TaNb6Sb (space group Pm-3) was studied in GGA-PBEsol, where its volume per atom equals 17.9 A^3/atom.
Ag16Mg8Ge7O28(CO4) (space group I-4, No. 82) was studied in r²SCAN, where its volume per atom equals 13.4 A^3/atom.
Within HSE06+D3, dysprosium aluminum garnet (Dy3Al5O12) (remark: 4f levels left out) is found to have a theoretical lowest direct bandgap of 6.26 eV and a theoretical band gap including spin-orbit coupling of 6.22 eV.
Sr6SnO8 (space group Fm-3m, No. 225) was studied in derived from HSE06, and from the study of doping limits (r2SCAN, against HSE06's band edges), where its separation of the n-type and p-type Fermi-level pinning energies equals 2.48 eV.